4H-silicon carbide [No. 186], (P_{C}–P_{Si}) defect complex, 4H polytype, charge +1, spin 1/2, on the hexagonal site of C and the quasi-cubic site of Si, about Cs symmetry, nucleus: C with 1 P at 1.79 Å and 3 Si at 1.90 to 1.93 Å, 1.79 Å from the atom with the most spin, mean of 2 alike by PBEsol on HSE06 geometries (remark: this charge is never the stable one) -> isotropic ¹³C hyperfine coupling constant 19.8 MHz, dipolar part of the ¹³C hyperfine interaction, (A∥ − A_iso)/2 1.74 MHz, Voronoi atomic spin population ρ 0.027 electrons